First-principles data

With r2SCAN, we obtain for the Fe-Rh-Pt compound FeRh2Pt5 in #69 a log moment slope with log volume of 1.97 and a hydrostatic bulk modulus of 243 GPa.

With r2SCAN, we obtain for the Ti-Cr compound Ti6Cr7 in #166 a net magnetic moment of 0.02 μB per atom.